First-principles data

compound & symmetry & system & method & remark & result \\
\hline
monoclinic indium gallium zinc oxide (InGaZnO$_4$) & P2/m, no. 10 & N-vacancy pair (N$_\text{O}$–V$_\text{In}$), Ga and Zn ordered in rows, charge -1, spin 1/2, on the In site with 6 O at a mean 2.19 Å and the O site with 1 Ga and 3 In at a mean 2.15 Å, about C1 symmetry, nucleus: Zn with 4 O at 1.93 to 2.10 Å, 2.92 Å from the atom with the most spin & r2SCAN on HSE06 geometries & this charge is never the stable one & quadrupole coupling eQVzz/h of ⁶⁷Zn 20.4 MHz; net spin on the atom (in its Voronoi cell) 0.001 electrons \\
zinc oxide (ZnO) & - & Ag-Li pair (Ag$_\text{Zn}$–Li$_\text{Zn}$), charge -1, spin 1/2, about Cs symmetry, nucleus: Zn with 4 O at 1.94 to 1.99 Å, 3.0 Å from the atom with the most spin, mean of 2 alike & HSE06 hybrid DFT & - & quadrupole coupling eQVzz/h of ⁶⁷Zn -9.26 MHz; field-gradient asymmetry η 0.50; net spin on the atom (in its Voronoi cell) 0.003 electrons; net s spin on the atom (in its PAW sphere) -0.001 electrons; net p spin on the atom (in its PAW sphere) -0.001 electrons; net d spin on the atom (in its PAW sphere) 0.004 electrons \\